Calculated properties

DFT (PBEsol) predicts that VAl$_3$ (I4/mmm) (D0₂₂, ideal shear in the (001)[010] system, relaxed (other stresses zero)) (remark: the same calculation in r2SCAN missed its lab check; in r2SCAN an instability sets in before the peak) has a theoretical shear strength at the first true-stress peak of 17.5 GPa.
HSE06 on r2SCAN geometries predicts that ZnO (P6$_3$mc) (wurtzite, (0001)[1$\bar{1}$00] shear at a fixed hydrostatic pressure of 4 GPa, other stress components relaxed, stress and strain relative to the hydrostatic state) (remark: not checked against measurements) has an ideal shear strength τ$_{max}$ (estimated at the strain where the r2SCAN stress peaks) of 8.38 GPa.
r2SCAN meta-GGA predicts that AlN (F$\bar{4}$3m) (fully relaxed (111)[$\bar{1}$$\bar{1}$2] shear deformation) (remark: this method missed its lab check; in r2SCAN an instability sets in before the peak) has a theoretical shear strength at the first true-stress peak of 37.4 GPa and a theoretical strength as a fraction of the shear modulus (τ$_{th}$/μ) of 0.401.
HSE06 on r2SCAN geometries gives GaSb (F$\bar{4}$3m) ([11$\bar{2}$] shear on (111) at fixed hydrostatic p = 4 GPa, other σ$_{ij}$ relaxed, σ and ε taken with respect to the unsheared state at p) (remark: not checked against measurements; a rough estimate, from a coarse k-mesh) an ideal shear strength τ$_{max}$ (estimated at the strain where the r2SCAN stress peaks) of 4.40 GPa.